Computed values

Task: estimate the DFT (r2SCAN) result for the (11-20) surface of Co3CuAl2 in P3m1 (3.9 Å film) (remark: doubtful).
Answer: γ_surf 1.89 J m-2

Q: What does DFT (PBEsol) give for a (110) slab of Cu1 Pt4 in I4/m, no. 87 (film thickness 12.9 Å)?
A: The γ_surf is 2.50 J m-2.

Task: estimate the DFT (r2SCAN) result for a (100) slab of Sb1 Y2 in P4/nmm, no. 129 (film thickness 8.8 Å).
Answer: γ_surf 1.02 J m-2

Task: estimate the DFT (r2SCAN) result for a (110) slab of Fe1 Hf3 Rh2 in P4/mmm, no. 123 (film thickness 8.8 Å) (remark: doubtful).
Answer: γ_surf 1.85 J m-2

Task: estimate the DFT (r2SCAN) result for a (100) slab of La3 N3 Pd2 Si2 in I4/mmm, no. 139 (film thickness 3.9 Å).
Answer: γ_surf 1.07 J m-2

Task: estimate the DFT-LDA result for a (112̄0) slab of Bi2 La1 Y1 in R3̄m, no. 166 (film thickness 11.3 Å) (remark: doubtful: it includes the strain energy of another functional's geometry).
Answer: γ_surf 1.09 J m-2

Task: estimate the PET-MAD-S 1.6 (machine-learned potential) result for a (110) slab of B19 WIr (film thickness 5.9 Å).
Answer: γ_surf 3.51 J m-2

Task: estimate the DFT (r2SCAN) result for a (101̄0) slab of B1 P2 Ru3 Sc3 in P6̄2m, no. 189 (film thickness 22.6 Å).
Answer: γ_surf 2.18 J m-2

Task: estimate the PET-OMat-S (machine-learned potential) result for a (110) slab of Co4 Fe1 in I4/m, no. 87 (film thickness 8.8 Å).
Answer: γ_surf 2.51 J m-2

Task: estimate the MACE-MPA-0 (machine-learned potential) result for the (10-10) surface of Y3CuGa2Al3 in P-62m (12.0 Å film).
Answer: γ_surf 1.24 J m-2

Q: What does WC give for a (0001) slab of Cu3 Zr1 in P6₃/mmc, no. 194 (film thickness 10.4 Å) (remark: doubtful: it includes the strain energy of another functional's geometry)?
A: The γ_surf is 1.86 J m-2.

Task: estimate the DFT-LDA result for the (11-20) surface of Zr3C in R-3m (8.1 Å film) (remark: doubtful: it includes the strain energy of another functional's geometry).
Answer: γ_surf 2.23 J m-2

Q: What does DFT-LDA give for a (101̄1) slab of P2 Sb1 Sn4 in R3̄m, no. 166 (film thickness 10.5 Å) (remark: doubtful: it includes the strain energy of another functional's geometry)?
A: The γ_surf is 0.65 J m-2.

Task: estimate the MACE-MPA-0 (machine-learned potential) result for the (001) surface of TiPd2 in I4/mmm (12.9 Å film).
Answer: γ_surf 1.40 J m-2

Task: estimate the hybrid DFT (HSE06) result for a (010) slab of C1 Ge3 Si3 Sn1 in Amm2, no. 38 (film thickness 12.3 Å) (remark: doubtful: it includes the strain energy of another functional's geometry).
Answer: γ_surf 0.46 J m-2

Q: What does DFT (r2SCAN) give for the (010) surface of MgCd2Zn2S5 in Cm (3.9 Å film)?
A: The γ_surf is 0.43 J m-2.

Q: What does DFT (PBEsol) give for the (11-20) surface of FeCo5Pd in R3m (6.3 Å film)?
A: The γ_surf is 2.48 J m-2.

Task: estimate the DFT (r2SCAN) result for a (110) slab of Au1 Ta3 in P4/mmm, no. 123 (film thickness 4.8 Å).
Answer: γ_surf 2.16 J m-2

Q: What does DFT (r2SCAN) give for a (112̄0) slab of La2 O6 V1 Zn1 in R3̄, no. 148 (film thickness 5.6 Å)?
A: The γ_surf is 0.89 J m-2.

Task: estimate the DFT (r2SCAN) result for a (010) slab of Ag2 Ga1 Sr2 in C2/c, no. 15 (film thickness 12.1 Å).
Answer: γ_surf 0.70 J m-2

Q: What does hybrid DFT (HSE06) give for a (001) slab of Mo2 Nb3 W1 in Imma, no. 74 (film thickness 13.6 Å) (remark: doubtful: it includes the strain energy of another functional's geometry)?
A: The γ_surf is 3.01 J m-2.

Q: What does DFT (PBEsol) give for the (110) surface of Au8Ga2Sb in C2/m (11.2 Å film) (remark: doubtful: the cells may differ in a second way, such as a distortion that only some of them made, so their differences needn't come from the stated change)?
A: The γ_surf is 0.71 J m-2.

Task: estimate the SG4 result for a (100) slab of Hf2 Ir1 in I4/mmm, no. 139 (film thickness 6.5 Å).
Answer: γ_surf 2.68 J m-2

Q: What does DFT (r2SCAN) give for a (112̄0) slab of scandium monotelluride (ScTe) in P6₃/mmc, no. 194 (film thickness 8.1 Å)?
A: The γ_surf is 0.71 J m-2.

Q: What does TM give for the (100) surface of TiPdAu2 in Pmmn (9.4 Å film) (remark: doubtful: it includes the strain energy of another functional's geometry)?
A: The γ_surf is 1.74 J m-2.

Task: estimate the SevenNet-l3i5 (machine-learned potential) result for a (100) slab of Au1 Ni1 Sn2 in Pmmn, no. 59 (film thickness 5.8 Å).
Answer: γ_surf 0.58 J m-2

Task: estimate the DFT (PBEsol) result for a (110) slab of Heusler MgNi₂Sb (film thickness 10.8 Å).
Answer: γ_surf 0.93 J m-2

Task: estimate the r2SCAN+SOC result for a (100) slab of Au1 Sn1 Sr1 Zn2 in I4mm, no. 107 (film thickness 6.7 Å) (remark: doubtful: it includes the strain energy of another functional's geometry).
Answer: γ_surf 0.87 J m-2

Task: estimate the DFT (PBEsol) result for a (110) slab of Co1 Pt1 Zr4 in P4/mcc, no. 124 (film thickness 9.1 Å).
Answer: γ_surf 1.84 J m-2

Task: estimate the PET-MAD-S 1.6 (machine-learned potential) result for the (001) surface of IrBiTe in P213 (13.0 Å film).
Answer: γ_surf 0.98 J m-2

Q: What does LDA (VWN) give for a (111) slab of L12 AgCu₃ (film thickness 4.3 Å) (remark: doubtful: it includes the strain energy of another functional's geometry)?
A: The γ_surf is 1.56 J m-2.

Q: What does r2SCAN+SOC give for the (101) surface of La3V2N6 in I4/mmm (7.6 Å film) (remark: doubtful: it includes the strain energy of another functional's geometry)?
A: The γ_surf is 1.30 J m-2.